DFT results

methyl-capped low-cristobalite SiO2(101) with 2.4 trimethylsiloxyl groups and 2.4 OH per nm², etch step (*O)Si(CH3)3 + HF(g) + MeOH(g) → (*O)SiF(CH3)2 + CH3OH(g) + CH4(g) (HF replacing CH3, with MeOH as the proton's relay), 1.63 nm² cell
functional: rev-vdW-DF2//r2SCAN+rVV10
remark: not checked against measurements
coadsorption energy of the two molecules before reaction (negative = bound): -1.27 eV
energy change of reaction, separated reactants to products after desorption: -1.73 eV
minimum ΔE_rxn over the sites sampled (separated reactants → separated products): -1.96 eV
reaction energy from the separated reactants to the adsorbed products, before desorption: -2.60 eV